Computed values

Calculations on a 2-atom Mn cluster on TiN(111), with a full layer of NH in the places of the next N (lowest heaped or upright form) with r2SCAN+rVV10 (remark: an idealized termination) yield a shortest Mn-Mn distance in the cluster of 2.55 angstrom, a shortest adsorbate–N(surface) distance of 2.04 angstrom, a cluster net charge from Bader analysis of 0.87 e, a net spin magnetisation of the cluster by Hirshfeld partitioning of 0.2 μB and a binding energy of the cluster to the surface, relative to the free cluster in the same frozen geometry (positive if bound) of 2.82 eV. With r2SCAN+rVV10//rev-vdW-DF2, we obtain for the reaction of adsorbed hfac with adsorbed NH3 to give adsorbed Hhfac and adsorbed NH2 on Cu(111) (Hhfac: hexafluoroacetylacetone (enol), hfac: hexafluoroacetylacetonate) (remark: not checked against measurements) a reaction energy with each species adsorbed separately of 0.90 eV. Calculations on the Va_O–Ga_Ge complex in rutile germanium(IV) oxide (space group P4_2/mnm) (charge +1, atom: Ge with 5 O at 1.77 to 1.88 Å, 2.1 Å from the defect) with r2SCAN yield a Ge Bader charge q (ground state) of 2.50 e and a Δq_Bader(Ge) relative to the pristine bulk of -0.08 e. Calculations on InMe3 adsorbed on α-cristobalite SiO2(101) with 4.9 single silanols per nm² (coverage 0.61 per nm², intact) with RPA+rSE@PBEsol//r2SCAN+rVV10 (remark: not checked against measurements) yield an adsorbate binding energy E_b (more negative = stronger binding) of -0.78 eV. Calculations on a C_O center in magnesium monoxide (space group Fm-3m) (charge +4, C relaxed off the site, like an interstitial beside a vacancy, no free-carrier scattering, 1e20 defects/cm³) with PBEsol (partly with r2SCAN force constants) + T-matrix and Boltzmann transport (remark: the same calculation in r2SCAN missed its lab check on dopants that give free carriers; the defect's scattering is probably a little low) yield a lattice contribution to the thermal conductivity at 200 K of 43.4 W/(m K), a lattice contribution to the thermal conductivity at 400 K of 25.5 W/(m K) and a lattice contribution to the thermal conductivity at 600 K of 18.0 W/(m K). Calculations on the reaction Ru(C2H5)Cp(CO)2* + O* → Ru(C2H4)Cp(CO)2* + OH* on Ru(0001) precovered with 7.5 O per nm² (1.59 nm² cell) with optB88-vdW//rev-vdW-DF2 (remark: the same calculation in rev-vdW-DF2 missed its lab check on clean surfaces' barriers; an adsorbed state may be short-lived) yield an activation barrier with respect to the separately adsorbed reactants of 1.59 eV. Calculations on gaseous Mo(CO)5(thf) (thf: tetrahydrofuran) with PBE0-D3(BJ) yield a μ of 7.26 D, a HOMO eigenvalue of -6.13 eV, a computed E_LUMO − E_HOMO of 4.28 eV, a zero-point vibrational energy (ZPVE) of 421.4 kJ/mol, a standard entropy S° at 298 K of 577 J/(mol K) and a strongest IR band position (harmonic) of 2053 1/cm. With ωB97M-V//ωB97X-D3(BJ), we obtain for the gas-phase EI fragmentation pathway PtO(OH)2 + e⁻ → Pt(OH)2 + O⁺ + 2e⁻ (remark: not checked against measurements; a ground state's spin is unsure) a minimum energy thermochemically required for the reaction at 0 K of 16.59 eV. With r2SCAN with semicore states, we obtain for an O atom (bonded to 3 Ga at 1.85 to 2.08 Å) in non-crystalline Ga2O3 (defect-free, quenched sample 1) (remark: such values missed their lab check; a learned potential made the glass) an oxygen-17 quadrupolar coupling C_Q of 4.36 MHz. Calculations on SnO2(110) (rutile, fluorinated, 4.7 terminal + 4.7 bridging F per nm²) after 1:2 replacement of O by F at 2.3 O sites per nm² (1.29 nm² cell) with r2SCAN+rVV10 (remark: a rebuilt layer, which a real surface needn't reach; sensitive to the slab's thickness) yield a ΔV_vac relative to the unmodified surface, referenced to the bulk-like potential in the slab interior of 0.36 eV. Calculations on the reaction Zn (adatom) + Al (top layer) → Zn (top layer) + Al (adatom) (an adatom's exchange into the top layer) on clean AlN(10-10) (1.23 nm² cell) with transition-state theory on r2SCAN+rVV10 (remark: not checked against measurements) yield a lg(k/s⁻¹) at 1100 °C of 4.7, a lg(k/s⁻¹) at 1350 °C of 6.0 and a lg(k/s⁻¹) at 1600 °C of 6.9. Calculations on a Zn atom (bonded to 4 O; 2.75 Å from the defect) at an O vacancy (charge 0; the missing O was bonded to 3 Ga; nearest metals Ga at 1.6 Å, Ga at 1.8 Å, Ga at 2.4 Å, Zn at 2.7 Å and Ga at 3.5 Å) in non-crystalline In–Ga–Zn oxide with [In]:[Ga]:[Zn] = 1:2:1 with LAK on r2SCAN geometries (remark: such values missed their lab check; a learned potential made the glass) yield a zinc-67 quadrupolar coupling C_Q of 33.4 MHz.